Calculated properties

With LDA, we obtain for CaGaAlS4 (space group Cmcm) a conduction-band effective mass of 0.46 m0.